HISS gives a C vacancy with added 2 H near the interface of nitrided SiO2 on the polar faces of 4H-SiC (interface 1 of nitrided SiO2 on Si-face 4H-SiC (0001), 3.8 Å into the 4H-SiC) (remark: one site in one model; the same calculation in HSE06 missed its lab check) an Et − Ev (+2/+1), 4H-SiC of 1.81 eV, an Et − Ev (+1/0), 4H-SiC of 1.91 eV and an Et − Ev (0/-2), 4H-SiC of 3.45 eV.